Calculated properties

Within hybrid DFT (HSE06), Hg2Mg2S2SeTe (Cm, no. 8) is found to have an enthalpy of formation of -0.79 eV per atom.
Within PBEsol+U+SOC, PRbZn (P-6m2, no. 187) (constrained to the KZnP lattice) is found to have a calculated band gap of 1.03 eV.
AlGaI8Li2 (C2, no. 5) was studied in optB88-vdW, where its calculated band gap equals 2.67 eV.
Within PBEsol+DMFT, Cu2Ge4VZr (P4mm, no. 99) is found to have a largest long-lived d-shell local moment in the paramagnetic state of 0.227 Bohr magnetons, a largest instantaneous d-shell magnetic moment of 1.917 Bohr magnetons and a quasiparticle mass renormalisation of 1.180.
Within DFT (PBEsol), Ti2VCu (P42/mmc) is found to have a K_0 of 153 GPa.
Within DFT (r2SCAN), GeSi7Ta4 (Pmm2, no. 25) is found to have an electrical resistivity at 300 K of 10.5 μΩ-cm.
Br2Cl4Cs2Sn (I4/mmm, no. 139) was studied in RS-DDH, where its calculated band gap equals 5.03 eV.
Within DFT (PBEsol), AlZn2 (P-3m1, no. 164) is found to have a basal-plane ρ_e-ph at 300 K of 4.822 μΩ-cm, a phonon-induced electrical resistivity in the c direction at 300 K of 7.696 μΩ-cm, an electron-phonon coupling constant λ of 0.414 and an electronic mean free path ℓ at 300 K of 15.10 nm.
CuLu3Sb2Te2 (P-4m2, no. 115) was studied in SOGGA, where its hole effective mass (harmonic mean over directions) equals 0.700 m₀.
Within TPSS, Cu3PSe4 (P-43m, no. 215) is found to have an enthalpy of formation of -0.04 eV per atom.
Within PET-OMat-S (machine-learned potential), NbP2Sb2Ti3 (P3m1, no. 156) (ε_[0001] = +1.5%, uniaxial) is found to have a cell volume per atom of 18.4 A^3/atom.
As2CdPb (P-4m2, no. 115) was studied in DFT (LDA), where its elastic constant C33 equals 69.04 GPa, its elastic constant C44 equals 27.34 GPa, its VRH Poisson's ratio equals 0.342, its polycrystalline longitudinal sound velocity equals 3.428 km/s, its polycrystalline transverse sound velocity equals 1.679 km/s and its Debye temperature derived from elastic moduli equals 184.1 K.
H6LiRuTl (P312, no. 149) was studied in PET-OMat-S (machine-learned potential), where its shear modulus (VRH average) equals 10.55 GPa, its E_VRH equals 28.75 GPa, its elastic constant C11 equals 93.01 GPa, its elastic constant C12 equals 51.41 GPa, its elastic constant C13 equals 9.25 GPa and its elastic constant C33 equals 38.57 GPa.
Within HISS, Fe6BGe2 (P-62m) (remark: doubtful: the cell isn't fully relaxed) is found to have a calculated band gap of 0.00 eV.
ZrIrNiSi2 (I-4m2) (on the lattice of ZrCoNiSi2) was studied in WC, where its calculated band gap equals 0.00 eV.
Within DFT (LDA), In2AlNSb2 (P3m1) is found to have an average DOS within approximately ±0.2 eV of the Fermi level of 0.223 states/eV per atom.